{"formula": "chalcopyrite ZnSiP2", "sg": "No. 122", "case": "Ni_Zn, 1 in 8", "xc": "DD-r2SCANH", "calculated largest E_g near the Fermi energy [eV]": 0.511, "calculated E_gap (HOMO-LUMO) [eV]": 0.000, "cell spin magnetic moment [Bohr magnetons]": 2, "maximum spin magnetic moment on a single atom [Bohr magnetons]": 1.075, "experiment": "undoped ZnSiP2 (chalcopyrite, I-42d): band gap 2.07 eV (298 K, pseudodirect, possibly indirect)"}
{"formula": "Cs2Pt2NiSe4", "sg": "No. 69", "case": "(110) slab, 5.7 Å film", "xc": "hybrid DFT (HSE06)", "calculated band gap E_g [eV]": 0.6}
{"formula": "MgScAu2", "sg": "Fm-3m", "case": "(110) surface, 11.7 Å film", "xc": "HSE12s", "calculated band gap E_g [eV]": 0.0}
{"formula": "Y2Ge5", "sg": "No. 59", "xc": "DFT (PBEsol)", "average DOS within approximately ±0.4 eV of the Fermi level [states/eV per atom]": 0.382, "G_H [GPa]": 51.60, "Hill Young's modulus E_H [GPa]": 127.8, "Hill-averaged Poisson ratio": 0.238, "polycrystalline longitudinal sound velocity [km s⁻¹]": 4.867, "polycrystalline transverse sound velocity [km s⁻¹]": 2.854}
{"formula": "Rb2CdSnTe4", "sg": "No. 121", "case": "(100) slab, 4.4 Å film", "xc": "DFT (r2SCAN)", "electron affinity [eV]": 3.6}
{"formula": "chalcopyrite GaAlAs2", "case": "(110) slab, 6.0 Å film", "xc": "mBEEF", "valence band maximum below the vacuum level [eV]": 5.6}
{"formula": "LaZn2GaAl", "sg": "Imm2", "xc": "PET-MAD-S 1.6 (machine-learned potential)", "K_0 [GPa]": 76}
{"formula": "Sr2OTe", "sg": "No. 63", "case": "(010) slab, 14.6 Å film", "xc": "HISS", "valence band maximum below the vacuum level [eV]": 2.9}
{"formula": "2H-SiC", "case": "Ir_Si, 6.25% Ir", "xc": "optB88-vdW", "remark": "doubtful: the moment doesn't fit the electron count, so bands are partly filled on this k-mesh", "cell spin magnetic moment [Bohr magnetons]": 0.861, "maximum spin magnetic moment on a single atom [Bohr magnetons]": 0.314}
{"formula": "16H polytype of CdI2", "sg": "No. 186", "case": "atomically thin sheet, 1 layer", "xc": "HSE06+D3", "calculated band gap E_g [eV]": 3.5, "experiment": "bulk CdI2 (phase not stated): band gap 3.1 eV (bulk)"}
{"formula": "LaNi4Si2", "sg": "I4/mcm", "case": "(101) surface, 7.7 Å film", "xc": "PET-OMat-S (machine-learned potential)", "surface energy σ [J/m^2]": 1.4}
{"formula": "LaMn2GeSi", "sg": "No. 107", "xc": "DFT (PBEsol)", "polycrystalline transverse sound velocity [km s⁻¹]": 3.077, "Θ_D (elastic) [K]": 396.5}
{"formula": "HfZrW2C4", "sg": "No. 12", "xc": "PET-MAD-S 1.6 (machine-learned potential)", "remark": "without LO-TO splitting", "highest optical phonon frequency at Γ [1/cm]": 711}
{"formula": "Li3NbO4", "sg": "I4/mmm", "case": "(100) surface, 10.2 Å film", "xc": "rev-vdW-DF2", "calculated direct band gap [eV]": 1.502}
{"formula": "V5MoMn4", "sg": "No. 123", "case": "(101) slab, 11.3 Å film", "xc": "HISS", "workfunction [eV]": 4.0}
{"formula": "InGa3PAs3", "sg": "No. 160", "case": "(11-20) slab, 10.1 Å film", "xc": "hybrid DFT (HSE06)", "calculated band gap E_g [eV]": 1.4}
{"formula": "NbSn3S8", "sg": "No. 156", "case": "Sb_S (site 3 of 8), 1 in 24", "xc": "rVV10", "average DOS within approximately ±0.4 eV of the Fermi level [states/eV per atom]": 0.337}
{"formula": "SnSSe", "sg": "No. 12", "case": "atomically thin sheet, 1 layer", "xc": "r2SCAN+D3(BJ)", "formation enthalpy [eV atom⁻¹]": -0.4}
{"formula": "Sn5STe4", "sg": "No. 166", "case": "(11-20) slab, 6.6 Å film", "xc": "DFT (r2SCAN)", "electron affinity [eV]": 4.1}
{"formula": "Sc5RhIn4", "sg": "P4/mmm", "xc": "MGGAC", "remark": "doubtful", "net spin moment [μ_B/atom]": 0.0}
{"formula": "Mg3Sn2ZnO6", "sg": "No. 6", "case": "V_O^0 (next to 1 Mg and 3 Sn), 24-atom cell", "xc": "r2SCAN+D3(BJ)", "mean radial displacement of the defect's first coordination shell (positive outward) [angstrom]": -0.017, "maximum host-atom displacement [angstrom]": 0.234}
{"formula": "GaAlPAs", "sg": "No. 156", "xc": "GW (G₀W₀@r2SCAN)", "calculated band gap E_g [eV]": 2.0}
{"formula": "CaCo2BP", "sg": "I4mm", "case": "Pd substituting for Co, 1 in 10", "xc": "optPBE-vdW", "remark": "doubtful: it includes the strain energy of another functional's geometry", "substitution energy [eV]": 0.7}
{"formula": "CsRb2MgBr5", "sg": "No. 71", "xc": "hybrid DFT (HSE06)", "formation enthalpy [eV atom⁻¹]": -1.9}